Crystal; Case; Functional; Remark; Bond length averaged over the stretching bonds [Å]; Interatomic force constant along the bond axis, from the Cartesian Hessian [eV/Å²]
low-cristobalite SiO2(101) (NH2 coverage: 4.9 nm⁻²); band of the free N-H stretch of weakly hydrogen-bonded NH2 bonded to Hf and Si (one mode per cell) at the reacting site after the step N-H* + HfCl4 → N-HfCl3* + HCl, cell covering 1.6 square nanometres; r²SCAN+rVV10; "one of several forms of this termination; the product may have lower forms"; 1.015; 40.7